amorphous In-Zn mixed oxide with a molar In-to-Zn ratio of 1:1, In atom (bonded to 5 O; 3.19 Å from the defect) at interstitial H (charge -1; as a hydroxyl; nearest metals In at 2.2 Å, Zn at 2.3 Å, Zn at 2.3 Å, Zn at 2.5 Å and Zn at 2.8 Å) by DFT-r2SCAN (remark: not checked against measurements; a learned potential made the glass; it may ionize in a larger cell; metals trap two of the electrons, and in HSE06 such forms are almost never as stable as charge +1; without the cell's charged background, about 0.2 eV higher per unit of positive charge; with the core hole its sign may differ) => initial-state In 1s binding-energy shift (relative to its element's mean in the defect-free film) 0.09 eV, initial-state In 1s binding-energy shift (relative to the same atom without the defect) 0.01 eV
amorphous In-Ga-Zn-O (In:Ga:Zn = 3:1:2), O atom (bonded to 2 In and 2 Zn; 3.62 Å from the defect) at an O vacancy (charge +2; the missing O was bonded to 3 In; nearest metals In at 2.5 Å, In at 2.6 Å, In at 3.0 Å, Zn at 3.2 Å and Zn at 3.4 Å) by HSE06 on r2SCAN geometries (remark: such values missed their lab check; a learned potential made the glass) => quadrupole coupling C_Q of ¹⁷O -2.45 MHz
cluster of 4 Sn atoms on the bare ZrN(100) surface, lowest-energy geometry found, no chemical reaction with the support by r2SCAN+rVV10 (remark: this method missed its lab check) => binding energy per atom against isolated adatoms (positive if bound) -0.22 eV, energy to detach one atom as an isolated adatom -0.33 eV, binding energy per atom against free atoms (positive if bound) 3.67 eV, energy to split into adsorbed clusters of 2 and 2 atoms -0.25 eV
amorphous In-Ga mixed oxide with a molar In-to-Ga ratio of 1:1, In atom (bonded to 5 O; 3.51 Å from the defect) at an O vacancy (charge +2; the missing O was bonded to 1 In and 3 Ga; nearest metals Ga at 2.2 Å, Ga at 2.3 Å, Ga at 2.3 Å, In at 2.7 Å and Ga at 3.0 Å) by DFT-r2SCAN (remark: such values missed their lab check, which had only other elements; a learned potential made the glass) => quadrupole coupling C_Q of ¹¹⁵In 264 MHz, field-gradient asymmetry η 0.46